Calculated properties

formula & case & method & remark & E_B(F 1s) (adsorbate-free surface E_vac = 0, calibrated to one experimental line) [eV] \\
\hline
F-terminated amorphous HfO2 (6.7 F nm⁻²) & F atom (bonded to 2 Hf of the surface) of reacted XeF2 (split into Xe (with no bond to the surface) and 2 × F (on Hf)), coverage 0.84 per nm² & PBEsol ΔSCF on r2SCAN+rVV10 geometries & its lab check passed, but had no case like this; one small patch, and a learned potential made the glass; the surface is metastable, as it has a lower form; other products may be lower & 691.48 \\